r2SCAN ΔSCF on r2SCAN+rVV10 geometries gives a Ga atom (in C4H10Ga; bonded to 2 C, and to N and Ti of the surface) of the adsorbed product of the step GaEt3 → GaEt2* + Et* on bare TiN(100) (coverage 0.86 per nm²) (remark: not checked against measurements; the product may have lower forms) a ΔBE(Ga 2p3/2) + Φ(adsorbate-free surface), relative to Ga coordinated to 3 C in gaseous GaEt3 of -3.78 eV, an initial-state part of the Ga 2p3/2 shift (relative to Ga bonded to 3 C in gaseous GaEt3, after adding the adsorbate-free surface's work function) of -0.92 eV and a final-state (screening) part of the Ga 2p3/2 shift (relative to Ga bonded to 3 C in gaseous GaEt3, after adding the adsorbate-free surface's work function) of -2.86 eV. r2SCAN gives Au on Ga's site at the As core of the perfect 60° dislocation in GaAs in F-43m (Burgers vector 1/2⟨110⟩, line along ⟨110⟩, glide plane (111), core structure: glide set, with a 5/7 ring and a single period, one defect per 16.0 Å of line) (remark: not checked against measurements) a charge transition level ε(+2/+1) at the dislocation core, relative to the bulk VBM of 0.23 eV, a charge transition level ε(+1/0) at the dislocation core, relative to the bulk VBM of 0.26 eV, a charge transition level ε(0/-2) at the dislocation core, relative to the bulk VBM of 0.68 eV, an ε(+1/0) − E_VBM in the bulk of 0.02 eV, an ε(0/-1) − E_VBM in the bulk of 0.27 eV and an ε(-1/-2) − E_VBM in the bulk of 0.57 eV. HSE06 gives a pair made of a magnesium-for-aluminum substitution and a magnesium-for-aluminum substitution in theta-aluminum oxide in C2/m, #12 (ground-state structure at each charge state q) (remark: the pair may not be bound; the supercell may bias an open shell's anisotropy; a charge isn't stable at this strain; not checked against measurements) a Fermi level above E_V at which the stable charge state changes between 0 and -1, with +2% biaxial strain in the (001) plane of 0.710 eV. ωB97X-D3(BJ) gives gaseous SbCl2(NiPr2)⁺ (doublet, cation of: dichloro(diisopropylamido)antimony) (remark: the ion is at best metastable) a Sb partial atomic charge (Hirshfeld) of 0.60 e, a Hirshfeld charge q(Cl) per atom of -0.09 e, a Hirshfeld group charge of the N(i-Pr)₂ ligand of 0.57 e, a Hirshfeld spin population ρ_spin(Sb) of 0.01, a Hirshfeld spin population per Cl atom of 0.01 and a Hirshfeld spin population on the N(iPr)2 ligand of 0.96. rev-vdW-DF2 gives the band of the symmetric Mo-Cl stretch of Cl bonded to Mo (one mode per cell) at the reacting site after the step O-MoCl4* + N2H4 → O-MoCl3(NHNH2)* + HCl (earlier: MoCl5 binds at O-H and loses Cl as HCl) on α-cristobalite SiO2(101) surface with 4.9 single silanol groups per nm² (1.6 nm² supercell) (remark: such values missed their lab check in r2SCAN+rVV10; the product may have lower forms; less sure, as it couples to atoms that were held) a harmonic normal-mode frequency of 374 cm-1. HSE06 gives interstitial Ag in ceria (CeO2) in Fm-3m (remark: a lower state may be missing; a charge may not be stable; this method missed its lab check on levels) an emission linewidth at 300 K for electron capture by the +2 charge state of 0.53 eV. r2SCAN ΔSCF on r2SCAN+rVV10 geometries gives a C atom (in C8H21N2Si; bonded to H, N and C, and to 2 W of the surface) of reacted SiH2(NEt2)2 (split into C8H21N2Si (on W) and H (on W)) on bare (110)-oriented tungsten surface (at a coverage of 0.67/nm²) (remark: not checked against measurements; other products may be lower) a core-level C 1s binding-energy shift (relative to C bonded to 2 H, N and C in gaseous SiH2(NEt2)2, after adding the adsorbate-free surface's work function) of -0.75 eV, an initial-state part of the C 1s shift (relative to C bonded to 2 H, N and C in gaseous SiH2(NEt2)2, after adding the adsorbate-free surface's work function) of 2.58 eV and a final-state (screening) part of the C 1s shift (relative to C bonded to 2 H, N and C in gaseous SiH2(NEt2)2, after adding the adsorbate-free surface's work function) of -3.33 eV. ωB97M-V/SMD//B3LYP-D4 gives water-induced Si–Si bond scission in the Si(SiH3)(OH)2-SiH3 cluster model of silicon in aqueous solution (no extra explicit H2O, [etchant] = 1 M, direct route, no adduct) (remark: this method missed its lab check) a relative electronic energy of the pre-reactive complex (separated reactants set to zero) of -19.7 kJ/mol, an electronic energy of the transition state relative to the separated reactants (Si-O forms, Si-Si breaks and H transfer) of 102.9 kJ/mol and an electronic energy change from the isolated reactants to the product complex of -123.6 kJ/mol. r2SCAN+rVV10 gives a neutral O atom on As's site in clean AlAs(110) (1.36 nm² cell) (remark: includes a rearrangement of the surface; the dopant has lost some of that site's bonds) a Bader charge of the O atom in the second atomic layer of -1.81 e and a Bader charge of the O atom in the third atomic layer of -1.82 e. r2SCAN gives an H atom (neighbours In at 1.85 Å (which has 5 O), In at 1.97 Å (5 O); nearest O at 2.46 and 2.50 Å) at an O vacancy with one H 3.7 Å away (charge -1; as H on metal; the missing O was bonded to 4 In; the metals nearest to the vacant site are Ga at 1.7 Å, In at 1.7 Å, In at 1.8 Å, In at 3.2 Å and Zn at 3.6 Å) in amorphous In-Ga-Zn-O (In:Ga:Zn = 4:1:1) (remark: such values missed their lab check, which had only other elements; a learned potential made the glass; it may ionize in a larger cell; metals trap two of the electrons, and in HSE06 such forms are almost never as stable as charge +1) a ²H C_Q of 0.061 MHz and an EFG tensor asymmetry of 0.05. PBEsol ΔSCF on r2SCAN+rVV10 geometries gives a surface Si atom (bonded to Si and 2 Ge, and to F of the adsorbate; 0.4 Å below the adsorbate-free surface's top heavy atom; one of 2 alike) beside reacted XeF2 (split into Xe (with no bond to the surface) and 2 × F (on Si)) on clean Si0.5Ge0.5(100)-p(2×2) with buckled dimers (at a coverage of 0.82/nm²) (remark: its lab check passed, but had no case like this; one random arrangement of the alloy; other products may be lower) a Si 2p3/2 BE (vs. E_vac of the adsorbate-free surface, one-point calibration to experiment) of 105.00 eV and a Si 2p3/2 CLS relative to the substrate component of 0.70 eV. LAK on r2SCAN geometries predicts that an In atom (bonded to 6 O; 3.89 Å from the defect) at an O vacancy holding two H (charge 0; as two H on metals; the missing O was bonded to 4 In; nearest metals In at 2.1 Å, In at 2.3 Å, In at 2.4 Å, In at 2.8 Å and Zn at 3.7 Å) in amorphous In-Zn-O with In:Zn = 2:1 (remark: such values missed their lab check, which had only other elements; a learned potential made the glass) has a ¹¹⁵In quadrupolar coupling constant C_Q of 90 MHz.